Task: estimate the r²SCAN result for TaVRu2 in Fm-3m.
Answer: enthalpy of formation -0.3 eV atom⁻¹

Task: estimate the r²SCAN result for orthorhombic K₂LiInAs₂ in Cmce.
Answer: enthalpy of formation -0.7 eV atom⁻¹